| Compound | Space group | Case | Theory | Remark | Result |
|---|---|---|---|---|---|
| CoRuSi2 | P21 | (001) surface plane, film thickness 9.2 Å | DFT-PBEsol | - | average nearest-neighbor distance 2.325 Å; slab thickness between the outermost nuclei 7.569 Å; shortest nearest-neighbor distance 2.263 Å |
| Mg2YAs2 | - | (11-20) film, about 11 Å thick (on the ordered crystal's own axes), with Cd for the outermost Mg | DFT-PBEsol | - | average nearest-neighbor distance 2.682 Å; geometric thickness (center to center of the outermost atoms) 9.209 Å; separation between a replacement atom and the closest atom in the rest of the thin film 2.799 Å |
| B2 ScPt | Pm-3m | (110) surface, 13.8 Å film | DFT (r2SCAN) | - | average nearest-neighbor distance 2.776 Å; slab thickness between the outermost nuclei 11.67 Å; shortest nearest-neighbor distance 2.678 Å |
| Ag4CuIn | Amm2 | (010) surface, 7.4 Å film | DFT (r2SCAN) | - | average nearest-neighbor distance 2.685 Å; slab thickness between the outermost nuclei 6.703 Å; shortest nearest-neighbor distance 2.430 Å |
| Al6Co5Fe | Cmmm | (010) surface plane, film thickness 18.0 Å | DFT (r2SCAN) | - | average nearest-neighbor distance 2.426 Å; slab thickness between the outermost nuclei 16.09 Å; shortest nearest-neighbor distance 2.388 Å |
| Ti2HfC2 | R-3m | (11-20) surface plane, film thickness 4.7 Å | DFT (r2SCAN) | - | average nearest-neighbor distance 2.055 Å; slab thickness between the outermost nuclei 3.067 Å; shortest nearest-neighbor distance 1.985 Å |
| Mo3BaSe3 | P63/m | (10-10) surface plane, film thickness 7.7 Å | DFT (r2SCAN) | - | average nearest-neighbor distance 2.722 Å; slab thickness between the outermost nuclei 5.683 Å; shortest nearest-neighbor distance 2.632 Å |
| CuUGe | P-6m2 | (11-20) surface plane, film thickness 10.2 Å | DFT-PBEsol | - | average nearest-neighbor distance 2.557 Å; slab thickness between the outermost nuclei 8.441 Å; shortest nearest-neighbor distance 2.314 Å |
| AlMn3V2 | P4/mmm | (101) surface plane, film thickness 8.2 Å | DFT (r2SCAN) | doubtful | average nearest-neighbor distance 2.554 Å; slab thickness between the outermost nuclei 7.717 Å; shortest nearest-neighbor distance 2.491 Å |
| Ga2In3Te3Se2 | I4/mmm | (100) surface plane, film thickness 6.2 Å | DFT-PBEsol | - | average nearest-neighbor distance 2.803 Å; slab thickness between the outermost nuclei 4.620 Å; shortest nearest-neighbor distance 2.611 Å |
| ordered Zr0.25Ti0.75N | I4/mmm | (100) surface plane, film thickness 10.8 Å | DFT (r2SCAN) | - | average nearest-neighbor distance 2.100 Å; slab thickness between the outermost nuclei 8.835 Å; shortest nearest-neighbor distance 2.034 Å |
| SnCaSr | F-43m | (110) surface plane, film thickness 16.3 Å | hybrid DFT (HSE06) | - | average nearest-neighbor distance 3.307 Å; slab thickness between the outermost nuclei 14.01 Å; shortest nearest-neighbor distance 3.218 Å |
| AlCdSbS | R3m | (11-20) surface plane, film thickness 10.6 Å | hybrid DFT (HSE06) | - | average nearest-neighbor distance 2.429 Å; slab thickness between the outermost nuclei 9.310 Å; shortest nearest-neighbor distance 2.210 Å |
| Pt5Ru3 | P4/mmm | (110) surface plane, film thickness 5.8 Å | DFT (r2SCAN) | - | average nearest-neighbor distance 2.654 Å; slab thickness between the outermost nuclei 3.806 Å; shortest nearest-neighbor distance 2.631 Å |
| Cu2MnRb2Te4 | - | slab cut parallel to the (110) plane, ~8 Å thick, indexed on the ordered crystal's axes, outermost Te replaced by S | DFT-PBEsol | - | average nearest-neighbor distance 2.593 Å; geometric thickness (center to center of the outermost atoms) 7.067 Å; separation between a replacement atom and the closest atom in the rest of the thin film 2.123 Å |
| In8AuPd6 | R-3 | (10-11) surface plane, film thickness 12.5 Å | DFT (r2SCAN) | - | average nearest-neighbor distance 2.693 Å; slab thickness between the outermost nuclei 11.26 Å; shortest nearest-neighbor distance 2.617 Å |
| MoRh4Pt4 | I4/mmm | (100) surface, 16.3 Å film | DFT (r2SCAN) | - | average nearest-neighbor distance 2.676 Å; slab thickness between the outermost nuclei 14.89 Å; shortest nearest-neighbor distance 2.597 Å |
| Fe3CoNi | - | (11-20) film, about 7 Å thick, with Al for the outermost Fe | DFT-PBEsol | - | average nearest-neighbor distance 2.403 Å; geometric thickness (center to center of the outermost atoms) 6.439 Å; separation between a replacement atom and the closest atom in the rest of the thin film 2.394 Å |
| ordered W1.5Mo0.5Cr | P4/mmm | (110) surface plane, film thickness 8.6 Å | DFT (r2SCAN) | - | average nearest-neighbor distance 2.550 Å; slab thickness between the outermost nuclei 6.628 Å; shortest nearest-neighbor distance 2.477 Å |
| BaIr2B2 | I4/mmm | (101) surface, 3.7 Å film | DFT (r2SCAN) | - | average nearest-neighbor distance 2.277 Å; slab thickness between the outermost nuclei 2.327 Å; shortest nearest-neighbor distance 2.029 Å |
| Ag6Pd7 | R-3m | (10-11) surface plane, film thickness 4.4 Å | DFT (r2SCAN) | - | average nearest-neighbor distance 2.677 Å; slab thickness between the outermost nuclei 3.550 Å; shortest nearest-neighbor distance 2.600 Å |
| HfTiCu | P4/nmm | (110) surface, 10.8 Å film | DFT (r2SCAN) | - | average nearest-neighbor distance 2.624 Å; slab thickness between the outermost nuclei 8.755 Å; shortest nearest-neighbor distance 2.513 Å |
| CaRu2O6 | P-31m | (11-20) surface, 5.2 Å film | DFT (r2SCAN) | - | average nearest-neighbor distance 1.866 Å; slab thickness between the outermost nuclei 4.339 Å; shortest nearest-neighbor distance 1.741 Å |
| Cu2Pt | - | slab cut parallel to the (001) plane, ~11 Å thick, outermost Cu replaced by Fe | DFT-PBEsol | - | average nearest-neighbor distance 2.582 Å; geometric thickness (center to center of the outermost atoms) 9.382 Å; separation between a replacement atom and the closest atom in the rest of the thin film 2.612 Å |